{"formula": "AuBaBiS3", "sg": "P21/m, #11", "xc": "MACE-MPA-0 (machine-learned potential)", "B0 [GPa]": 45}
{"formula": "Ta2Ag", "sg": "Fmmm", "xc": "PET-MAD-S 1.6 (machine-learned potential)", "remark": "doubtful: it relaxed to a cell whose proportions differ from the given one's by over 8%", "B0 [GPa]": 156}
{"formula": "CdO3Zr", "sg": "R-3c, #167", "xc": "MACE-MPA-0 (machine-learned potential)", "B0 [GPa]": 159}
{"formula": "GaMg5Mn2", "sg": "Pbam, #55", "xc": "PBEsol", "B0 [GPa]": 50}
{"formula": "Li3MgO", "sg": "Pm-3m, #221", "xc": "MACE-MPA-0 (machine-learned potential)", "B0 [GPa]": 38}
{"formula": "Cu2GeSb2Sr", "sg": "P-3m1, #164", "xc": "PBEsol", "B0 [GPa]": 59}
{"formula": "Al2FeMn3V2", "sg": "Fmmm, #69", "xc": "MACE-MPA-0 (machine-learned potential)", "B0 [GPa]": 178}
{"formula": "CaLiAs", "sg": "P-6m2", "xc": "LDA", "B0 [GPa]": 49}
{"formula": "TiPdSi", "sg": "P-62m", "xc": "HSE06", "B0 [GPa]": 181}
{"formula": "Al3N2Sc9", "sg": "P-3m1, #164", "xc": "MACE-MPA-0 (machine-learned potential)", "B0 [GPa]": 80}
{"formula": "CdTiSO6", "sg": "P-31c", "xc": "PET-MAD-S 1.6 (machine-learned potential)", "B0 [GPa]": 152}
{"formula": "InNb8", "sg": "I4/mmm, #139", "xc": "r2SCAN", "B0 [GPa]": 163}
{"formula": "Ge3O8Pb2", "sg": "C2/m, #12", "xc": "SevenNet-l3i5 (machine-learned potential)", "B0 [GPa]": 53}
{"formula": "Ag6AlIn3", "sg": "Cm", "xc": "PET-OMAD-S (machine-learned potential)", "B0 [GPa]": 83}
{"formula": "O3TiZn", "sg": "Pnma, #62", "xc": "rigid-ion Morse (force field)", "B0 [GPa]": 168}
{"formula": "HfIr", "sg": "P4/mmm, #123", "xc": "MACE-MPA-0 (machine-learned potential)", "B0 [GPa]": 176}
{"formula": "Al6As5N", "sg": "R3, #146", "xc": "HSE06", "B0 [GPa]": 87}
{"formula": "Cu5Ta", "sg": "P-62m, #189", "xc": "MACE-MPA-0 (machine-learned potential)", "B0 [GPa]": 160}
{"formula": "Al2Ru3Ti2W", "sg": "P4mm, #99", "xc": "PBEsol", "B0 [GPa]": 218}
{"formula": "MnPt3Si4Y2", "sg": "P-4m2, #115", "xc": "PBEsol", "B0 [GPa]": 169}
{"formula": "MoNiTi3V3", "sg": "R-3, #148", "xc": "MACE-MPA-0 (machine-learned potential)", "B0 [GPa]": 120}
{"formula": "Cd3Mg2Te5", "sg": "I-4m2, #119", "xc": "r2SCAN", "B0 [GPa]": 39}
{"formula": "As2AuCdLa", "sg": "P3m1, #156", "xc": "r2SCAN", "B0 [GPa]": 50}
{"formula": "IrNbSi", "sg": "F-43m, #216", "case": "in the NbIrGe lattice", "xc": "LDA", "B0 [GPa]": 198}
{"formula": "Cd2SSe3Sn", "sg": "Cm, #8", "xc": "PET-MAD-S 1.6 (machine-learned potential)", "B0 [GPa]": 27}
{"formula": "Pb5Pt2", "sg": "R-3m, #166", "xc": "r2SCAN", "B0 [GPa]": 67}
{"formula": "HfPd4Zn", "sg": "F-43m, #216", "xc": "PET-OMat-S (machine-learned potential)", "B0 [GPa]": 149}
{"formula": "As3B3InSb", "sg": "P1, #1", "xc": "PET-OMat-S (machine-learned potential)", "B0 [GPa]": 86}
{"formula": "AlHf3", "sg": "Pm-3n, #223", "xc": "PET-MAD-S 1.6 (machine-learned potential)", "B0 [GPa]": 101}
{"formula": "wurtzite HgS", "xc": "vdW-DF3-opt1", "B0 [GPa]": 58, "experiment": "HgS (cinnabar): bulk modulus 19.4 GPa (isothermal, powder XRD)"}
{"formula": "Na2O4PTl", "sg": "I-42m, #121", "xc": "SevenNet-l3i5 (machine-learned potential)", "B0 [GPa]": 48}
{"formula": "Cd4HgS4Te", "sg": "Cm, #8", "xc": "Stillinger-Weber (force field)", "B0 [GPa]": 58}